{"compound": "MgYCu", "space_group": "Pbcm, no. 57", "method": "r²SCAN+SOC", "mean density of states in a window of roughly ±0.4 eV centred on E_F [states/eV per atom]": 0.638}
{"compound": "ordered Mg₀.₅Zn₀.₅Sc", "space_group": "P4mm, no. 99", "method": "r²SCAN+rVV10", "mean density of states in a window of roughly ±0.4 eV centred on E_F [states/eV per atom]": 0.885}
{"compound": "FeCoNi₂B₂", "space_group": "Cm, no. 8", "method": "r²SCAN+rVV10", "mean density of states in a window of roughly ±0.4 eV centred on E_F [states/eV per atom]": 0.671, "spin polarization P close to the Fermi level [%]": -60.30, "largest local magnetic moment (spin contribution) [μ_B]": 2.570}
{"compound": "ordered NbW₂.₅Mo₂.₅", "space_group": "C2/m, no. 12", "system": "neutral tungsten vacancy (next to 6 Mo and 2 W), 36-atom supercell", "method": "PBEsol", "mean density of states in a window of roughly ±0.4 eV centred on E_F [states/eV per atom]": 0.581}